compound	system	method	remark	transition level above valence band of ZnO (+2/0) [eV]
oxygen vacancy near the interface between amorphous Al2O3 and ZnO(11-20)	5.6 Å into the ZnO from interface 2, at a site bonded to 4 Zn	HISS	one site in one model; the same calculation in HSE06 missed its lab check	2.25